Calculated properties

* elementary step Ta(NH3)I4(ad) → TaI4(ad) + NH3(ad) on ε-TaN(10-11) terminated by N atoms: harmonic transition-state theory on r2SCAN+rVV10//rev-vdW-DF2 (remark: the same calculation in rev-vdW-DF2 missed its lab check on barriers) log10 k_fwd (s⁻¹) at 200 °C 8.3, log10 k_fwd (s⁻¹) at 300 °C 9.3, log10 k_fwd (s⁻¹) at 400 °C 10.0, log10 of the site-normalized backward rate constant in s⁻¹ at unit coverages, 300 °C 3.2
* Si(CH2SiH3)(OH)2–NHSiH3 + H2O (aqueous Si–N cleavage assisted by H3PO4, SiCN cluster model), plus 3 explicit H2O, etchant conc. 1 M, proceeding associatively: LC-ωPBE-D3(BJ)/SMD//B3LYP-D4 (remark: this method missed its lab check; in ωB97M-V/SMD it lies below a neighboring minimum, so is no barrier from that side) ΔG‡(TS2, H transfer) measured from the separated reactants at 25 °C 24.7 kJ mol⁻¹
* the gas-phase reaction Ti(SiH3)4 → Ti(SiH3)3 + SiH3: ωB97M(2)//PBE0-D3(BJ) (remark: not checked against measurements; a species has a lower, rearranged form) enthalpy of bond dissociation at 298 K 173.4 kJ mol⁻¹
* the transition state of the gas-phase oxidative addition MoCp(CO)(NO) + CH3OH → MoH(CH3O)Cp(CO)(NO), singlet path: ωB97X-D3(BJ) interatomic distance R(O-H) of the cleaving bond 1.44 Å, O–H Mayer BO (bond being broken) 0.25, length of the forming Mo–O bond 2.11 Å, Mo–O Mayer bond order (forming bond) 0.56, length of the forming Mo–H bond 1.73 Å, Mo–H Mayer bond order (forming bond) 0.46
* tetragonal (P42/nmc) Hf0.5Zr0.5O2 with La on 6.25% of the cation sites and F on 3.12% of the anion sites, stress-free, one quasi-random Hf15Zr15La2O62F2 cell: DFT-LDA (remark: not checked against measurements) direction-averaged optical permittivity 5.30
* first transition state in the aqueous oxidation of the Si-Si bond of SiH2-Si on an edge of a ten-atom cage cut from silicon and capped with H, as on a (100) face (a cluster model of silicon) by H2O2, 3 further explicit waters, etchant at 1 mol/L, multistep oxidation; at this point: Si-O forms and 2 H transfers: B3LYP-D4/C-PCM Si–Si(leaving group) distance 2.358 Å, magnitude of the imaginary vibrational frequency 402 cm-1
* TiCl4/m-ZrO2(-111) adsorption system, fluorinated surface with 18.0 fluorine atoms/nm², molecular adsorbate, areal density 0.75 nm⁻²: rev-vdW-DF2//r2SCAN+rVV10 (remark: not checked against measurements; partly dissociated, with a bond stretched by over 18%; the surface is metastable, as it has a lower form; a bond of the surface opens) adsorption energy (negative if bound) -0.66 eV
* hydroxyl-terminated wurtzite ZnO(0001) with bridging OH at a surface density of 5.6 nm⁻², Cl atom (in ClH2Si; bonded to Si) of the adsorbed product of the step O-H* + SiH2Cl2 → O-SiH2Cl* + HCl, at a coverage of 0.92/nm²: HSE06 ΔSCF on r2SCAN+rVV10 geometries (remark: not checked against measurements; the slab has an unscreened polarization field; the product may have lower forms) ΔEB(Cl 2p3/2) relative to Si-bonded Cl in SiH2Cl2 gas -2.85 eV
* originally bare (010) face of alpha-MoO3 with 7.0 oxygen atoms removed per square nanometer and 2 F put in place of each, 1.29 nm² supercell: HSE06//r2SCAN+rVV10 (remark: a rebuilt layer, which a real surface needn't reach; the slab may be too thin) highest occupied state of the slab's upper half relative to the vacuum level -8.96 eV, lowest unoccupied state in the upper half of the slab, referenced to the vacuum level -5.50 eV
* gaseous Ge(NH2)4⁺, doublet, cation of: tetraaminogermane: ωB97X-D3(BJ) shortest Ge–N bond length (central atom to ligand) 1.772 Å, maximum centre-to-ligand Ge–N distance 1.865 Å, smallest nitrogen–germanium–nitrogen angle 85 deg, largest angle subtended at Ge by two N atoms 123 deg
* gas-phase reaction ZnMe2(py) → ZnMe2 + pyridine, py: pyridine: a collision-limit estimate on CCSD(T)//PBE0-D3(BJ) (remark: not checked against measurements) log₁₀ of the upper-bound high-pressure-limit rate coefficient in s⁻¹ at 200 °C 12.8
* amorphous Ga2O3, O atom (bonded to 3 Ga at 1.87 to 1.92 Å), defect-free quenched configuration #2: LAK on r2SCAN geometries (remark: such values missed their lab check; a learned potential made the glass) nuclear quadrupole coupling constant C_Q of ¹⁷O 5.53 MHz
* an intermediate of the gas-phase ligand exchange Mo(CH2CHCH2)Cp(CO)2 + AlH3 → MoHCp(CO)2 + AlH2(CH2CHCH2), singlet, with both the old and the new bonds: ωB97X-D3(BJ) distance between the Mo and C atoms whose bond is broken in the reaction 2.30 Å, Mayer bond order of the Mo–C bond broken in the reaction 0.93, distance between the Al and H atoms whose bond is broken in the reaction 1.86 Å, Mayer bond order of the Al–H bond broken in the reaction 0.35, Mo–H separation for the bond created by the reaction 1.73 Å, Mayer bond order (MBO) of the Mo–H bond created during the reaction 0.58
* aqueous cleavage of the Si-H bond of SiH(SiH3)2-H (a cluster model of silicon) by water (helped by ethylenediamine), plus 3 explicit H2O, etchant conc. 1 M, proceeding associatively: ωB97M-V/C-PCM//B3LYP-D4 (remark: this method missed its lab check; the change with temperature is unreliable) log10 of the per-bond transition state theory rate in s⁻¹ at 80 °C in 1 M etchant -0.9
* gas-phase reaction Co(acac)3 → Co(acac)2 + acac, acac: acetylacetonate: r2SCAN-D4//PBE0-D3(BJ) (remark: not checked against measurements) heat of reaction, ΔH, at 298 K 248.6 kJ mol⁻¹
* reaction NH3* → NH2* + H* on Ru(0001) precovered with 1.3 dmpd per nm², 1.59 nm² cell, dmpd: 2,4-dimethylpentadienyl: rev-vdW-DF2 (remark: not checked against measurements) ΔE of reaction with adsorbates at infinite separation -0.32 eV
* H-covered Ge(110), reaction H* + H* → H2(g) (recombinative desorption) at two top atoms that surface each other across a trough (Ge-H and Sn-H), 1.36 nm² cell: transition-state theory on HSE06-D3(BJ)//r2SCAN+rVV10 with a ωB97M-V cluster correction (remark: r2SCAN+rVV10 missed its lab check on barriers) log k (base 10, s⁻¹), 300 °C -0.9, log k (base 10, s⁻¹), 400 °C 1.4, log k (base 10, s⁻¹), 500 °C 3.1
* gaseous WCl2Br3⁻, triplet, anion of: tribromodichlorotungsten: ωB97X-D3(BJ) ∠(Br–W–Cl)_max 120 deg, θ(Cl–W–Cl) 120 deg
* amorphous InGaZnO4 of low density (4.75 g/cm³), Zn atom (with a share of the trapped electrons; neighbours O at 1.83 and 1.87 Å; nearest metal In at 2.59 Å; 2.25 Å from the defect) at an O vacancy (charge 0; the missing O was bonded to 2 In and 1 Zn; nearest metals In at 1.8 Å, Zn at 2.2 Å, In at 2.5 Å, Ga at 3.3 Å and In at 3.6 Å): LAK ΔSCF on r2SCAN geometries (remark: not checked against measurements; a learned potential made the glass; includes a lasting rearrangement of the glass) Zn 2p XPS binding energy shift vs. the mean over Zn atoms in the defect-free film -0.14 eV
* adsorbate-free Rh(111), surface Rh atom (bonded to 9 Rh, and to Si of the adsorbate; 0.1 Å above the adsorbate-free surface's top heavy atom; one of 3 alike) beside reacted SiCl2 (split into ClSi (on Rh) and Cl (on Rh)), at a coverage of 1.01/nm²: r2SCAN on r2SCAN+rVV10 geometries (remark: other products may be lower) atoms-in-molecules (AIM) charge on Rh in the ground state -0.35 e, Q_Bader of Rh (final state, incl. core-hole charge) -0.40 e, difference between the highest and lowest initial-state Rh 3d5/2 shifts of like atoms 0.10 eV
* H⁺ release from [Zn(C2H8N2)(H2O)4]²⁺ yielding [Zn(C2H8N2)(OH)(H2O)2]⁺ + H2O in water, ligand, in any protonation state: ethylenediamine: LC-ωPBE-D3(BJ)/SMD//B3LYP-D4 with no outer waters and a literature proton hydration energy (remark: the same calculation in ωB97M-V/SMD missed its lab check; the method's mean absolute error on like measurements is 4.1 log units) −log Ka at 25 °C 8.5
* gas-phase dissociative electron attachment e⁻ + AlMe2(SiCl3) → AlMe2 + SiCl3⁻: CCSD(T)//ωB97X-D3(BJ) (remark: not checked against measurements) thermodynamic threshold energy at 0 K 0.33 eV
* zinc blende GaAs in F-43m, cubic, N interstitial (N_i), charge 0, spin 1/2, about C2v symmetry, nucleus: Ga with 1 N at 1.92 Å and 3 As at 2.42 to 2.56 Å, 3.01 Å from the atom with the most spin, mean of 2 alike: r2SCAN on HSE06 geometries (remark: the isotropic part lacks core polarization; in a test radical the isotropic part was over 25% off the all-electron value) isotropic hyperfine parameter a(⁶⁹Ga) 155 MHz, axial hyperfine coupling constant b of ⁶⁹Ga (with A∥ = a + 2b) 5.81 MHz
* polar orthorhombic (Pca21) Hf0.5Zr0.5O2 with Mg on 3.12% of the cation sites and compensating vacancies on 1.56% of the O sites, (001) thin film under -2% epitaxial strain, equal biaxial, one Zr16Hf15MgO63 SQS supercell, single-domain, Cartesian 1 along the longest lattice vector of the polar cell, 3 along +P with fluorite as the zero of polarization: GGA-PBEsol (remark: not checked against measurements; functionals disagree widely) stress-form piezoelectric constant (e33) -0.60 C/m2